DFT results

With MGGAC, we obtain for Co3Si in Pm-3m (+1.5% biaxial strain in the (111) plane, other dimensions held) a total magnetic moment per atom of 0.97 μ_B/atom.
With MACE-MPA-0 (machine-learned potential), we obtain for PdCoNb$_{4}$Ti$_{6}$ in I4/mmm a cell volume per atom of 16.6 Å3/atom.
Calculations on Ga$_{3}$CuPd$_{2}$Mg$_{3}$ in P$\bar{6}$2m with DFT (r2SCAN) yield a formation energy from the elements of -0.45 eV atom⁻¹.
With RPA@r2SCAN, we obtain for GaBiSO$_{6}$ in P312 a formation energy from the elements of -1.31 eV atom⁻¹.